Calculated properties

Q: What does optB88-vdW//rev-vdW-DF2 give for the reaction MoO2I2(g) + 2 N2H4(g) → Mo(s) + 2 H2(g) + 2 N2(g) + 2 H2O(g) + 2 I(g) (remark: this method missed its lab check, putting depositions too far uphill)?
A: The reaction energy (electronic) is 2.39 eV, the Gibbs free energy change at 200 °C for gaseous reactants and products each at 1 bar is -1.09 eV, the Gibbs free energy change at 300 °C for gaseous reactants and products each at 1 bar is -1.69 eV and the Gibbs free energy change at 400 °C for gaseous reactants and products each at 1 bar is -2.30 eV.

Q: What does RPBE//rev-vdW-DF2 give for the reaction RuOF4(g) + 2 NH3(g) → Ru(s) + N2(g) + H2O(g) + 4 HF(g) (remark: this method missed its lab check, putting depositions too far uphill)?
A: The reaction energy (electronic) is -2.98 eV, the Gibbs free energy change at 200 °C for gaseous reactants and products each at 1 bar is -5.10 eV, the Gibbs free energy change at 300 °C for gaseous reactants and products each at 1 bar is -5.50 eV and the Gibbs free energy change at 400 °C for gaseous reactants and products each at 1 bar is -5.91 eV.